crystal, space group, case, method, remark, result, experimental value
InGeTe, #166, -, vdW-DF2, -, average volume per atom 36 Å^3/atom, -
Ca3PbO5, #215, -, GGA-PBEsol, -, average volume per atom 16 Å^3/atom, -
LaScIn2O6, #148, uniaxial [11-20] strain of +0.8%, GGA-PBEsol, without LO-TO splitting, maximum zone-center phonon frequency (no LO-TO splitting) 579 1/cm, -
Ta7Ir, #139, -, WC, -, electronic DOS in a window of about ±0.2 eV centered on the Fermi energy 0.692 states/eV per atom, -
InSbO3, R3m, -, GGA-PBEsol, -, reciprocal of the direction-averaged inverse hole effective mass 1.894 m_0; G_VRH 24.58 GPa; E_Hill 66.81 GPa; C11 157.8 GPa; C12 100.2 GPa, -
TiNbCAs, #186, -, r²SCAN, -, ΔHf -1.0 eV/atom, -
TaAl2, #65, -, GGA-PBEsol, -, minimum optical phonon frequency ω_min at the Γ point (imaginary modes negative) 117.8 1/cm, -
NiAs-type BaO, #194, uniaxial [1-100] strain of -1.2%, WC, -, strain energy per atom 0.716 meV per atom; uniaxial tensile stress (negative in compression) -0.938 GPa, -
Ta2Nb4C3N3, #156, -, r²SCAN, -, ΔHf -1.0 eV/atom, -
SrCaIr4Ge4, Cmmm, -, PET-OMAD-S (machine-learned potential), -, ΔHf -0.7 eV/atom, -
Pd2Cd5Au, #65, -, LDA, -, minimum optical phonon frequency ω_min at the Γ point (imaginary modes negative) 12.79 1/cm, -
TaVMn4Ga2, I4/mmm, -, r2SCAN+rVV10, doubtful, net magnetic moment μ 1.0 μB/atom, -
CoV, #221, -, GGA-PBEsol, -, electronic DOS in a window of about ±0.2 eV centered on the Fermi energy 1.087 states/eV per atom; average Fermi velocity 2.610 10⁵ m/s; degree of spin polarisation around EF 66.07 %; max. atomic spin moment ms 1.179 μ_B, -
Nb3Al, #123, -, HSE03, -, theoretical energy gap 0.0 eV, "Nb3Al (phase not stated): band gap = 0 eV (a metal, no gap)"
IrPdO4, #65, -, GGA-PBEsol, without LO-TO splitting, maximum zone-center phonon frequency (no LO-TO splitting) 720 1/cm, -
ordered Ba0.5Sr0.5PdGa, #164, -, HSE, -, average volume per atom 26 Å^3/atom, -